First-principles data

Formula & Space group & System & Functional & Remark & Result \\
\hline
CuVO3 (010) surface & Cm, monoclinic & t_film = 6.3 Å & r²SCAN & - & calculated band gap 0.39 eV \\
RuCoNi6Si8 & Pm, monoclinic & Al dopant on a Si site (site 7 of 8), on 1 of 16 sublattice sites & rev-vdW-DF2 & doubtful: it includes the strain energy of another functional's geometry & energy of substitution -0.06 eV \\
KH2N & P21212, orthorhombic & neutral N self-interstitial, pure-element reservoirs, 32-atom supercell & HSE & doubtful: it includes the strain energy of another functional's geometry & ΔEf 1.65 eV \\
ZrCd (101) surface & P4/nmm, tetragonal & t_film = 8.7 Å & GGA-PBEsol & - & surface energy per unit area 1.46 J/m² \\